DFT results

α-cristobalite SiO2(101) with 4.9 single silanols per nm², reaction O-SiHMe(OEt)* + H2O → O-SiHMe(OH)* + EtOH (co-reactant's ligand exchange; following O-H* + SiHMe(OEt)2 → O-SiHMe(OEt)* + EtOH; the grafted Si is bonded to one O of the surface), 1.63 nm² cell by transition-state theory on RPBE//r²SCAN+rVV10 (remark: r2SCAN+rVV10 missed its lab check on barriers; a higher saddle may lie on the way) -> log10(k/s⁻¹) from the adsorbed state at 300 °C 0.3, log10(k/s⁻¹) from the adsorbed state at 400 °C 1.9